Computed values

Within r²SCAN, the (20-1) surface of Bi3In5S12 [C2/m] (ending in half a plane of In over 2 S) is found to have a surface formation energy of 0.4 J m-2. Within r2SCAN with HSE06 band edges, a vacant B site in MgB₂C₂ [No. 64] (8f (0, 0.09, 0.22)) (remark: further charges may be stable) is found to have a number of unpaired electrons in the +3 charge state of 0.00, a number of unpaired electrons in the +2 charge state of 1, a number of unpaired electrons in the 0 charge state of 1, a number of unpaired electrons in the -1 charge state of 2, a number of unpaired electrons in the -2 charge state of 1 and a number of unpaired electrons in the -3 charge state of 0.00.